GGA-PBE run on BaZrO3 (space group I4/mcm), neutral O vacancy (site 1 of 2), 30-atom cell, from the pure elements finished: defect formation energy = 6.36 eV
r²SCAN run on ScCu2N2I (space group P-6m2), neutral Cu vacancy, 24-atom cell, from the pure elements finished: defect formation energy = 1.09 eV
optB88-vdW run on Ge2InSbTe5 (space group P3m1), neutral vacant Sb site (Va(Sb)), 36-atom supercell, elemental reference states (remark: doubtful: it includes the strain energy of another functional's geometry) finished: defect formation energy = -0.07 eV
MACE-MPA-0 (machine-learned potential) run on Ag3Zn3Ge2 (space group Pmm2), neutral vacant Zn site (Va(Zn)) (site 2 of 2), 32-atom supercell, elemental reference states finished: defect formation energy = 0.08 eV
PET-OMat-S+D3(BJ) (machine-learned potential) run on SnPtS2Se2 (space group P3m1), neutral Se-on-Pt antisite (Se(Pt)), 24-atom supercell, elemental reference states finished: defect formation energy = 1.76 eV
GGA-PBE run on Hg2Zn2S3Se (space group P3m1), neutral Zn vacancy (site 2 of 2), 32-atom cell, from the pure elements (remark: doubtful: it includes the strain energy of another functional's geometry) finished: defect formation energy = 2.89 eV
LDA run on Na3In (space group I4/mmm), neutral N interstitial (N(i)), in the sodium-rich limit, using a cell of 32 atoms (remark: doubtful: it includes the strain energy of another functional's geometry) finished: defect formation energy = -0.24 eV
GGA-PBE run on L12 MnNi3 (space group Pm-3m), neutral Ni vacancy, 32-atom cell, Ni-rich finished: defect formation energy = 1.86 eV
LDA run on YSc4N5 (space group Immm), neutral N vacancy (site 2 of 3), 30-atom cell, from the pure elements (remark: doubtful: it includes the strain energy of another functional's geometry) finished: defect formation energy = 3.76 eV
SevenNet-0 (machine-learned potential) run on body-centered cubic W, neutral H interstitial (H(i)), 32-atom supercell, elemental reference states finished: defect formation energy = 0.56 eV
r2SCAN+D3(BJ)-ATM run on MgZn2S3 (space group Cm), neutral vacant Zn site (Va(Zn)) (site 1 of 4), 36-atom supercell, elemental reference states (remark: doubtful: it includes the strain energy of another functional's geometry) finished: defect formation energy = 4.92 eV
GGA-PBEsol run on Ag3In (space group P-3m1), neutral vacant Ag site (Va(Ag)) (next to 12 Ag), in the silver-rich limit, using a cell of 36 atoms finished: defect formation energy = 1.11 eV
r²SCAN run on HfTi2TaSi8 (space group Pm), neutral Hf-on-Ti antisite (site 2 of 2), 24-atom cell, from the pure elements finished: defect formation energy = 0.08 eV
GGA-PBE run on HfMoSe3Te (space group P3m1), neutral O interstitial (O(i)), 24-atom supercell, elemental reference states (remark: doubtful: it includes the strain energy of another functional's geometry) finished: defect formation energy = -3.08 eV
PBE+D3 run on As2S3 (space group C2/m), neutral vacant As site (Va(As)) (3-fold site), in the arsenic-rich limit, using a cell of 30 atoms (remark: doubtful: it includes the strain energy of another functional's geometry) finished: defect formation energy = 2.14 eV
GGA-PBE run on ordered W0.5Mo0.5S1.25Se0.75 (space group P3m1), neutral vacant S site (Va(S)) (site 5 of 5), 36-atom supercell, elemental reference states (remark: doubtful: it includes the strain energy of another functional's geometry) finished: defect formation energy = 3.21 eV